Simulation summary

[r2SCAN+rVV10] trigonal Bi3Te2Se (P-3m1, #164), molybdenum-on-bismuth substitution (site 2 of 3), 1 in 18: lattice constant a = 4.325 Å, lattice constant c = 24.33 Å, mean distance from the doped site to its 6 nearest neighbours = 2.779 Å, change in volume per atom = -1.315 %